With transition-state theory on RPBE//r²SCAN+rVV10, we obtain for the reaction SiH2CH3* + H* → SiH2* + CH4(g) (elimination from an adsorbed fragment; the group's CH3 leaves with the other site's H) at the two atoms of one dimer (Si-SiH2CH3 and Si-H) on H-terminated Si(001)-(2×1) except at the reaction site (2.36 nm² cell) (remark: not checked against measurements; may be too high, as the path was followed without spin) a log10 of the rate constant of crossing the barrier in s⁻¹ (400 °C) of -7.8, a log10 of the rate constant of crossing the barrier in s⁻¹ (600 °C) of -3.0, a log10 of the rate constant of crossing the barrier in s⁻¹ (800 °C) of -0.1 and a log10 of the rate constant of crossing the barrier in s⁻¹ (1000 °C) of 2.0.